Calculated properties

| Crystal | System | Method | Remark | Result |
|---|---|---|---|---|
| bilayer of GaSe-type Ga2SSe (S-Ga-Ga-Se from the bottom) on H-MoTe2 in AbA BaaB stacking | site letters run upward, cations lowercase and anions uppercase, layers constrained to equal in-plane lattice constants | HSE06 on r²SCAN+rVV10 geometries | not checked against measurements | valence band maximum relative to the vacuum above (at K) -5.057 eV; share of the valence band maximum on layer 1 from the bottom 100 %; share of the valence band maximum on layer 2 from the bottom 0.00 %; conduction band minimum relative to the vacuum above (at K) -3.709 eV; share of the conduction band minimum on layer 1 from the bottom 100 %; share of the conduction band minimum on layer 2 from the bottom 0.00 % |
| 2H-AlN | Ca_Al-H_i, charge -1, spin 1/2, about Cs symmetry, nucleus: N with 4 Al at 1.90 to 1.94 Å, 2.29 Å from the atom with the most spin | DFT-HSE06 | this charge is never the stable one | isotropic ¹⁴N hyperfine coupling a 10.4 MHz; axial ¹⁴N hyperfine coupling b (A∥ = a + 2b) 3.28 MHz; quadrupole coupling eQVzz/h of ¹⁴N 0.13 MHz; field-gradient asymmetry η 0.63; net spin on the atom (in its Voronoi cell) 0.059 electrons; net s spin on the atom (in its PAW sphere) 0.004 electrons |